Computed values

Q: What does LAK with a full core hole on r²SCAN geometries give for an O atom (neighbours Ga at 1.84 Å (which has 4 O), Zn at 1.93 Å (4 O), Zn at 2.05 Å (4 O), Zn at 2.27 Å (6 O)) in InGaZnO₄ in the amorphous state (sample 7, generated by quenching, no defect introduced, smeared by 1 eV, energy axis anchored to the peak position measured for ZnO) (remark: not checked against measurements; a learned potential made the glass)?
A: The O K-edge XANES peak height (absolute cross section, peak 1 of 3) is 1.36 Mb, the σ_abs at O K-edge peak 2 of 3 is 0.87 Mb and the maximum cross-section of the 3rd of 3 peaks in the O K-edge absorption spectrum is 0.54 Mb.